Q: What does DFT-r2SCAN give for nitrogen in an interstitial position in B-tantalum pentoxide (remark: this charge state isn't settled)?
A: The N–O nearest-neighbour bond length for charge +5 is 1.25 Å.